Computed values

According to r2SCAN+rVV10, trigonal Cd3Te2S (P3m1) has a r2SCAN Boltzmann-transport lattice thermal conductivity κ_l along the best-conducting direction at 300 K of 3.25 W/m·K.
At the HSE06, on the structure from r2SCAN+U level, monoclinic V5MnO12 (Pm) shows an ion-clamped dielectric constant of 8.01.
According to r2SCAN+rVV10, hexagonal WNF (P63mc) has a V/N of 12.1 Å³/atom.
According to HSEsol, TiPtSi (F-43m) has a magnetization M of 0.00 μB per atom.
According to DD-r2SCANH with spin-orbit coupling, orthorhombic WMgYLiN4 (Pna21) has a calculated E_g of 4.67 eV.
According to r2SCAN, the (100) cubic PbPtTi surface (F-43m) (remark: may be polar) has a surface energy σ of 1.82 J/m^2.
At the Boltzmann equation in PET-MAD, on a structure that the potential relaxed and DFT didn't level, tetragonal GaZnLaAs2O (P-4m2) (temperature: 300) shows a mean LTC at 300 K (phonon Boltzmann equation, machine-learned force field) of 2.48 W/m·K, a lattice thermal conductivity along the most conductive direction at 300 K from the Boltzmann transport equation with a machine-learned potential of 3.44 W/m·K, a Boltzmann-transport lattice thermal conductivity κ_l along the poorest-conducting direction at 300 K from a machine-learned force field of 0.56 W/m·K, a MLIP-based Boltzmann-transport lattice thermal conductivity anisotropy (highest/lowest direction) at 300 K of 6.08, an average isotopically pure lattice thermal conductivity at 300 K (BTE, machine-learning potential) of 2.49 W/m·K and a mode-averaged relative phonon linewidth ⟨Γ/ω⟩ (MLFF + BTE, 300 K) of 4.16 %.
At the Boltzmann equation in r2SCAN+rVV10 level, orthorhombic GaGeAs (Pmn21) shows a ratio of coherence conductivity κ_c to total lattice thermal conductivity κ_L at 300 K (BTE with the r2SCAN functional) of 1.09 %, a κ_ph anisotropy ratio (max/min, 300 K, r2SCAN-BTE) of 1.11, a minimum over directions of the lattice thermal conductivity κ_l at 300 K from r2SCAN Boltzmann transport of 34.72 W/m·K, an average frequency-normalised phonon linewidth at 300 K (Boltzmann transport, r2SCAN) of 0.51 % and an isotropically averaged lattice contribution to the thermal conductivity at 300 K (vdW-corrected r2SCAN) of 36.0 W/m·K.
According to r2SCAN, the (11-20) hexagonal Be3Mn surface (P63/mmc) has a surface energy σ of 2.35 J/m^2.
At the r2SCAN+rVV10 level, cubic ZnBa2SbO6 (Fm-3m) shows a bulk modulus of 115 GPa.
According to anisotropic Eliashberg theory in r2SCAN, rhombohedral Ta2B2C (R-3m) has a T_c (anisotropic Eliashberg, r2SCAN) of 6.4 K.
At the Boltzmann equation in PET-MAD, on a structure that the potential relaxed and DFT didn't level, LaCoO3 (R-3c) (temperature: 300, grain: 20) shows a mean LTC at 300 K (phonon Boltzmann equation, machine-learned force field) of 1.99 W/m·K, a lattice thermal conductivity along the most conductive direction at 300 K from the Boltzmann transport equation with a machine-learned potential of 2.37 W/m·K, a Boltzmann-transport lattice thermal conductivity κ_l along the poorest-conducting direction at 300 K from a machine-learned force field of 1.79 W/m·K, a MLIP-based Boltzmann-transport lattice thermal conductivity anisotropy (highest/lowest direction) at 300 K of 1.32, an average isotopically pure lattice thermal conductivity at 300 K (BTE, machine-learning potential) of 1.99 W/m·K and a mode-averaged relative phonon linewidth ⟨Γ/ω⟩ (MLFF + BTE, 300 K) of 5.70 %. Experimentally, LaCoO3 (R-3c) has a thermal conductivity of 1 W/(m K) (300 K).
According to r2SCAN, orthorhombic MnCaSb3 (Pbcm) has a magnetization M of 0.00 μB per atom.
According to r2SCAN, Si15As11 (P2/m) has a G-modulus of 17 GPa and a Young modulus of 40 GPa.
At the r2SCAN+rVV10 level, K3SbS3 (P213) shows a bulk modulus of 20 GPa.
At the r2SCAN level, Zn3TeO6 (Ia-3) shows an E_form of -1.43 eV atom⁻¹.